Computed values

rev-vdW-DF2 predicts that Si2GeO6 (space group C2) (+0.8% biaxial strain in the (001) plane) has a calculated VBM–CBM gap of 4.77 eV.
GGA-PBEsol gives WTcO6 (space group P4/mmm) (on the lattice of ReTcO6) a calculated VBM–CBM gap of 0.00 eV.
GLLB-SC gives Ga3PAs2 (space group P3m1) a calculated VBM–CBM gap of 1.51 eV.
r2SCAN+D3(BJ) predicts that SnBr4 (space group P21/c) (at 4 GPa) has a calculated VBM–CBM gap of 2.59 eV.
MS2 predicts that orthorhombic nickel germanide (under biaxial strain of +2% in the (001) plane) has a calculated VBM–CBM gap of 0.00 eV.
optB88-vdW predicts that Pt5HgP (space group P4/mmm) (under biaxial strain of +2.4% in the (001) plane) has a calculated VBM–CBM gap of 0.00 eV.
HSE06 predicts that Sc2InN3 (space group Immm) (under biaxial strain of +2.4% in the (001) plane) has a calculated VBM–CBM gap of 2.29 eV.
GW (G0W0 from PBE) gives rock-salt sodium bromide (space group Fm-3m) (under biaxial strain of +1.5% in the (001) plane) a calculated VBM–CBM gap of 6.48 eV. In experiments on unstrained NaBr (NaCl structure, Fm-3m), the band gap is 7.5 eV (approximate value).